Simulation summary

Crystal, Space group, Case, Theory, Remark, Result
"bare, unpassivated amorphous InGaZnO₄", -, "surface Zn atom (bonded to 3 O, and to Cl of the adsorbate; 1.8 Å below the adsorbate-free surface's top heavy atom) beside intact adsorbed SiH2Cl2, coverage 0.86 per nm²", r2SCAN ΔSCF on r2SCAN+rVV10 geometries, "its lab check passed, but had no case like this; one small patch, and a learned potential made the glass; at best metastable, as a reacted form is lower", Zn 2p3/2 core-level shift with respect to the substrate line 0.70 eV; initial-state part of BE(Zn 2p3/2) − BE(substrate Zn 2p3/2) 0.67 eV; ΔBE_final(Zn 2p3/2) vs. substrate peak 0.03 eV
w-aluminum nitride, -, "complex formed by Ge substituting for Al and C substituting for N (Ge_Al–C_N), in its lowest form at each charge", DFT-HSE06, not checked against measurements, "relaxation volume (charge state -2, electron reservoir at the VBM) 12.4 Å^3; relaxation volume for q = -2, E_F at the CBM -1.6 Å^3; change in formation energy per unit tensile biaxial strain in the (001) plane for charge state -2 with the Fermi level at the valence band maximum -350 meV/%; lowest slope of formation energy vs. tensile strain among defect orientations, uniaxial stress along [100], charge -2, Fermi level at the valence band maximum -138 meV/%; formation energy change per unit tensile strain under [100] uniaxial stress, highest value over orientations, q = -2, E_F at the valence band maximum -117 meV/%"
GaN, P63mc, "wurtzite structure, under a constant hydrostatic pressure of 4 GPa, in tension along [2-1-10], other stresses relaxed, stress and strain counted from the hydrostatic state", DFT-r2SCAN, on a k-mesh that may miss the band edges, calculated band gap at 0% tensile strain 2.44 eV; calculated band gap at 1% tensile strain 2.39 eV; calculated band gap at 2.5% tensile strain 2.31 eV; calculated band gap at 5% tensile strain 2.16 eV; calculated band gap at 7.5% tensile strain 2.02 eV; calculated band gap at 10% tensile strain 1.86 eV
decomposition of adsorbed SiHBr₃ to adsorbed SiBr₃ and adsorbed H on silicon-terminated TiSi(210) (indexed with b < c < a), -, -, RPBE//rev-vdW-DF2, it probably has a faster way to split, activation barrier relative to the adsorbed reactant 0.02 eV; transition-state energy relative to the gas-phase reactant -0.44 eV
isolated slab with 3 metal-atom layers built from bulk P21/c HfO₂ in the (111) orientation, -, with 4 H2O taken up on each face per 49 Å² cell, HSE06 on r2SCAN+rVV10 geometries, not checked against measurements, E_rel w.r.t. monoclinic P21/c bulk and H₂O(g) at 0 K -39.2 meV per cation
clean (0001)-oriented α-Al₂O₃ surface, -, "Si atom (in H5Si2; bonded to 3 H and Si) of reacted Si2H6 (split into H5Si2 (on O) and H (on Al)), coverage 0.73 per nm²", HSE06 ΔSCF on r2SCAN+rVV10 geometries, "its lab check passed, but had no case like this; other products may be lower", Si 2p3/2 XPS binding energy referred to the vacuum level of the surface before adsorption and calibrated to a single measured peak 106.32 eV
SiHBr₃ on Si-terminated h-MoSi₂(101̄1), -, -, rev-vdW-DF2, this method missed its lab check on binding energies, "ΔG_ads (harmonic approximation, 200 °C, 10 Pa) 0.78 eV; ΔG_ads (harmonic approximation, 300 °C, 10 Pa) 1.03 eV; ΔG_ads (harmonic approximation, 400 °C, 10 Pa) 1.28 eV"
Sn₂Ag₂Ba, I4/mmm, r2SCAN structure, LAK, -, ballistic conductance per unit area across the (001) plane 0.520 ×10¹⁵ S/m²; ballistic conductance per unit area across the (100) plane 0.416 ×10¹⁵ S/m²; ballistic conductance per unit area across the (110) plane 0.410 ×10¹⁵ S/m²; ballistic conductance per unit area across the (101) plane 0.435 ×10¹⁵ S/m²; ballistic conductance per unit area across the (111) plane 0.420 ×10¹⁵ S/m²